Calculated properties

1. TaSiC2 (No. 156), at p = 1.5 GPa: RPBE density of states within about 0.4 eV of the Fermi energy 0.301 states/eV per atom
2. Fe2PtNi9 (P4/mmm): PBEsol density of states within about 0.4 eV of the Fermi energy 1.073 states/eV per atom, degree of spin polarisation around EF -56.14 %, largest atomic spin magnetic moment 2.911 μB
3. CrMo4Zr3N8 (No. 156), under uniaxial strain of -1.6% in the [0001] direction: PBEsol (remark: doubtful) density of states within about 0.4 eV of the Fermi energy 0.506 states/eV per atom, energy relative to the unstrained structure 4.901 meV per atom, axial stress under uniaxial loading (tensile positive) -9.482 GPa
4. TiNbHf2O8 (No. 111), under uniaxial strain of -0.8% in the [001] direction: PBE (remark: doubtful) density of states within about 0.4 eV of the Fermi energy 0.228 states/eV per atom, degree of spin polarisation around EF 53.29 %
5. WSb2 (No. 12): PBEsol density of states within about 0.4 eV of the Fermi energy 0.456 states/eV per atom
6. MoW2TaS8 (No. 25): LDA density of states within about 0.4 eV of the Fermi energy 0.221 states/eV per atom
7. FeW (No. 65), under uniaxial strain of +2% in the [001] direction, other dimensions fixed: PBEsol density of states within about 0.4 eV of the Fermi energy 0.806 states/eV per atom, largest atomic spin magnetic moment 1.988 μB, energy relative to the unstrained structure 5.743 meV per atom, axial stress under uniaxial loading (tensile positive) 6.977 GPa
8. Sn2Ti2S5Se3 (No. 6): r2SCAN density of states within about 0.4 eV of the Fermi energy 0.200 states/eV per atom
9. WV2C3 (No. 190), using the V2WN3 cell parameters: PBEsol density of states within about 0.4 eV of the Fermi energy 0.705 states/eV per atom
10. FeMnSb (No. 129): LDA density of states within about 0.4 eV of the Fermi energy 0.937 states/eV per atom, largest atomic spin magnetic moment 2.912 μB
11. TaNbTiN3 (P-6m2), +2% uniaxial strain along [11-20]: PBEsol density of states within about 0.4 eV of the Fermi energy 0.369 states/eV per atom
12. In (No. 166): PBE density of states within about 0.4 eV of the Fermi energy 0.455 states/eV per atom
13. Sn4S3Se2Te3 (No. 6), under uniaxial strain of -3.6% in the [010] direction: r2SCAN density of states within about 0.4 eV of the Fermi energy 0.267 states/eV per atom
14. MoTeO6 (No. 31): LAK (remark: doubtful) density of states within about 0.4 eV of the Fermi energy 0.140 states/eV per atom
15. Sn2CuAu (No. 156), under uniaxial strain of -2% in the [0001] direction: LDA density of states within about 0.4 eV of the Fermi energy 0.320 states/eV per atom, axial stress under uniaxial loading (tensile positive) -3.586 GPa
16. Al3ZnPd12 (No. 123), using the Ni12ZnAl3 cell parameters: PBE density of states within about 0.4 eV of the Fermi energy 0.596 states/eV per atom
17. Ni3CoSi8 (No. 65), biaxially strained by +1% in the (001) plane: MS2 density of states within about 0.4 eV of the Fermi energy 0.184 states/eV per atom, energy relative to the unstrained structure 2.379 meV per atom, average in-plane normal stress (+ tensile, − compressive) 2.908 GPa
18. Co3PtNi4Si4 (Pm), +3.6% shear strain between [010] and [100]: vdW-DF density of states within about 0.4 eV of the Fermi energy 0.624 states/eV per atom
19. Al6CuRu5 (No. 65): LDA density of states within about 0.4 eV of the Fermi energy 0.495 states/eV per atom
20. Al2CuNi (No. 65): LDA density of states within about 0.4 eV of the Fermi energy 0.321 states/eV per atom
21. InGa2B3P6 (No. 156): WC density of states within about 0.4 eV of the Fermi energy 0.279 states/eV per atom
22. Mo2WTaSe8 (No. 25), +2.25% [100]/[001] shear strain: PW91 (remark: doubtful) density of states within about 0.4 eV of the Fermi energy 0.275 states/eV per atom
23. Co3ZnC (No. 221), ferromagnetic: AM05 density of states within about 0.4 eV of the Fermi energy 0.959 states/eV per atom, degree of spin polarisation around EF -23.14 %, largest atomic spin magnetic moment 0.245 μB
24. Ni2MnSb (No. 123), P4/mmm ordering, 67% unlike pairs: PBEsol density of states within about 0.4 eV of the Fermi energy 0.763 states/eV per atom, degree of spin polarisation around EF -15.99 %, largest atomic spin magnetic moment 2.601 μB